DFT results

PBE+U run on Ba3CdCrO6 (space group R-3c) finished: lattice constant a = 10.24 Å, lattice constant c = 11.74 Å
PBEsol run on ordered GaAs0.8Sb0.2 (space group Cm) finished: lattice constant a = 13.47 Å, unit-cell parameter b = 4.073 Å, lattice constant c = 9.954 Å, mass density = 5.383 g cm⁻³, mean nearest-neighbor separation = 2.466 Å, conventional unit-cell parameter β = 119.6 deg
r²SCAN run on WMoIrPt (space group Pmm2) finished: lattice constant a = 2.757 Å, unit-cell parameter b = 4.468 Å, lattice constant c = 4.880 Å, mass density = 18.43 g cm⁻³, mean nearest-neighbor separation = 2.741 Å
PBE run on Mn2CoAuP2 (space group Pmn21) finished: lattice constant a = 3.730 Å, unit-cell parameter b = 6.218 Å, lattice constant c = 7.142 Å, mass density = 8.576 g cm⁻³, mean nearest-neighbor separation = 2.343 Å